With DFT (LDA), we obtain for SrAuSe2 (C2/m) (remark: doubtful: the cells may differ in a second way, such as a distortion that only some of them made, so their differences needn't come from the stated change) a formation energy of -0.81 eV/atom. Calculations on Hg2SnS2Te (I4/mmm) with rMS-RPBEl yield a formation energy of 0.02 eV/atom. With DFT-PBEsol, we obtain for orthorhombic Zr3TiV2Ge4 (#38) a formation energy of -0.69 eV/atom. With DFT (LDA), we obtain for orthorhombic CSe2 (carbon diselenide) (#64) (remark: doubtful: it relaxed to a cell whose proportions differ from the given one's by over 8%) a formation energy of 0.86 eV/atom. With DFT-PBEsol, we obtain for Hf6Sb2As (P-62m) a formation energy of -0.61 eV/atom. With PET-OMAD-S (machine-learned potential), we obtain for orthorhombic Ge3SeTe2 (#71) a formation energy of -0.13 eV/atom. With DFT-r2SCAN, we obtain for monoclinic Zn6S3SeTe2 (#8) (remark: doubtful: it includes the strain energy of another functional's geometry) a formation energy of -0.75 eV/atom. With DFT-PBEsol, we obtain for trigonal Au5In4Bi (#156) a formation energy of -0.09 eV/atom. With RPA@r2SCAN, we obtain for hexagonal V5Ge (#189) a formation energy of -0.03 eV/atom. With DFT-HSE06, we obtain for trigonal CuSn4 (#152) a formation energy of 0.11 eV/atom. With vdW-DF3-opt2, we obtain for cubic Hf2Pt6C (#225) a formation energy of -0.45 eV/atom. Calculations on cubic Pu4BiN3 (#221) with PET-OMat-S (machine-learned potential) yield a formation energy of -0.23 eV/atom. Calculations on tetragonal Sc6AlGaO (#129) with SCAN (remark: doubtful: it includes the strain energy of another functional's geometry) yield a formation energy of -1.02 eV/atom. With SOGGA, we obtain for Fe5Co6Ga (Cmmm) (remark: doubtful: it includes the strain energy of another functional's geometry) a formation energy of -0.10 eV/atom. Calculations on tetragonal NaBaAgHfS4 (#112) with MS1 yield a formation energy of -1.43 eV/atom. With MACE-MPA-0 (machine-learned potential), we obtain for rhombohedral Sr3Sc4O9 (#146) a formation energy of -3.40 eV/atom. Calculations on orthorhombic TaGa2O4 (#74) with DFT-r2SCAN yield a formation energy of -1.83 eV/atom. With rMS-RPBEl, we obtain for cubic Pt3ZrO (#221) a formation energy of 0.03 eV/atom. With PET-OMat-S (machine-learned potential), we obtain for tetragonal Mn2Ti2CSi2 (#139) a formation energy of -0.54 eV/atom. Calculations on rhombohedral MgIn2SiO6 (#148) with DFT-HSE06 (remark: doubtful: it includes the strain energy of another functional's geometry) yield a formation energy of -2.17 eV/atom. With SevenNet-l3i5 (machine-learned potential), we obtain for tetragonal Mo3GeSi5 (#107) a formation energy of -0.43 eV/atom. Calculations on Pb3Zn2Te5 (R-3m) with DFT-PBEsol yield a formation energy of -0.25 eV/atom. With PET-OMat-S (machine-learned potential), we obtain for Zr4Se3S (C2) a formation energy of -1.38 eV/atom. Calculations on TaMoCo3Cu (R3m) with DFT-r2SCAN yield a formation energy of 0.00 eV/atom.